{"formula": "monoclinic hafnium oxide", "case": "vacancy–F defect pair (Vac(O)–F(O)), on the O site with 3 Hf neighbours at a mean 2.08 Å and the O site with 3 Hf neighbours at a mean 2.08 Å, net spin 1 μB at charge +2 and 0 μB at charge +1, in a metastable form at charge +1", "xc": "HISS", "remark": "the pair isn't bound at some charges; the host also self-traps holes; such values missed their lab check", "E_em for hole capture at q = +1 (vertical, if radiative) [eV]": 3.39, "vertical absorption energy for exciting a valence band electron to the defect at charge +2 [eV]": 5.65}